Computed values

| formula | space group | system | method | remark | result |
|---|---|---|---|---|---|
| Al_i in amorphous Ru46W28N26 | - | relaxed from the largest voids, mean over sites | r2SCAN meta-GGA | not checked against measurements; a learned potential made the glass; the glass settled further at some sites | dissolution energy relative to bulk Al -0.68 eV |
| orthorhombic rhodium silicide | Pnma | H bound to the Rh vacancy, H next to 1 Rh and 1 Si, including the vacancy's formation, H taken from H2 gas, removed Rh referred to the pure element | RPBE on rescaled r2SCAN geometries | not checked against measurements | dissolution energy neglecting zero-point vibrations 3.04 eV; zero-point-corrected dissolution energy (zero-point term from r²SCAN) 3.10 eV |